adsorbate-free Pt (111) facet, surface Pt atom (bonded to H and 9 Pt; level with the adsorbate-free surface's top heavy atom; one of 3 alike) beside the adsorbed product of the step RuCp2 → C10H9Ru* + H* (RuCp2 dissociates at a C-H bond of a ring), coverage 0.94 per nm²; r2SCAN on r2SCAN+rVV10 geometries (remark: the program warned about the relaxation's electronic state; the product may have lower forms); Pt Bader charge (ground state): -0.05 e; Bader charge of Pt with the core hole (hole charge included): 0.02 e
cubic Si (space group #227), interstitial platinum at an intrinsic stacking fault on the (111) plane, charge 0; r2SCAN (VASP); net atomic charge of Pt from Bader analysis, lowest-energy site in the fault: -1.4 e; minimum Pt–Si separation for the most stable site within the fault: 2.401 Å; Bader charge on Pt in the bulk-like region far from the fault: -1.4 e; shortest Pt–Si bond length far from the fault: 2.401 Å; relaxation volume at a bulk-like site far from the fault plane: 14.0 Å^3